one-shot HSE06 on r2SCAN+rVV10 orbitals and geometries gives a substrate-free HfO2 film with a thickness of 8 cation layers, cut parallel to the (101) plane of the polar Pca21 crystal (polarization along c, HCl adsorbed on both sides, 1 per side per 36 Å² surface cell) (remark: not checked against measurements; it may have no barrier to the lower form; sensitive to the arrangement of H; only metastable; the k-mesh can miss a band edge) an ionization energy at the positive polar face of 6.74 eV, an IE of the P⁻ face of 9.05 eV, an electron affinity (EA) on the face with positive polarisation charge of 2.27 eV, an EA of the negatively polarized surface of 4.58 eV and a calculated band gap (counting any surface states) of 4.47 eV.